With r2SCAN+U, we obtain for NiPdF4 (space group P4/mmm) a largest local moment of 1.74 μ_B, a magnetisation μ0M of 0.00 T and an energy advantage of parallel spin alignment over the best alternative arrangement of -124 meV per magnetic atom.

With r2SCAN+rVV10, we obtain for monoclinic bismuth nickel sulfide Bi2NiS4 (space group C2/m) a theoretical density of 6.48 g/cm^3 and an atomisation energy per atom of 3.62 eV atom⁻¹.

With r2SCAN, we obtain for LaMnSiB3 (space group I4/mmm) a theoretical density of 5.16 g/cm^3, a decomposition energy ΔEd (compound minus competing phases) of 27 meV atom⁻¹, an atomisation energy per atom of 5.67 eV atom⁻¹ and a total DOS at the Fermi energy of 0.35 per eV per atom.

With PBEsol, we obtain for the trigonal intermetallic NbV3Cr4Al4(10-13) surface (space group P-3m1) a surface formation energy of 2.44 J/m².